First-principles data

Formula  Symmetry  Case  Method  Density of states within about 0.4 eV of the Fermi level [states/eV per atom]
La4SnSb2  I-42d  Ge substituting for Sn, 1 in 4  r²SCAN  0.860